Computed values

At the r2SCAN+rVV10 level, SrCa2SnN (P4/mmm, No. 123) shows a Sn 5s electron count per atom (filled states) of 1.7, a centroid of the occupied Sn 5s PDOS (EF = 0) of -6.38 eV, a Sn 5p electron count per atom (filled states) of 4.0, a centroid of the occupied Sn 5p PDOS (EF = 0) of -0.80 eV, a N 2p electron count per atom (filled states) of 4.9 and a centroid of the occupied N 2p PDOS (EF = 0) of -1.17 eV.